Simulation summary

| compound | symmetry | method | result |
|---|---|---|---|
| BaZrN2 | P4/nmm | hybrid DFT (HSE06) | net moment 0.00 μB per atom |
| LiBeBN2 | P3m1 | DFT (r2SCAN) | volume 6.7 Å³ per atom |
| rhombohedral LaCuO3 | - | r2SCAN+rVV10 | net moment 0.00 μB per atom |
| ZnAl2Te4 | I-42m | DFT (r2SCAN) | volume 30.9 Å³ per atom |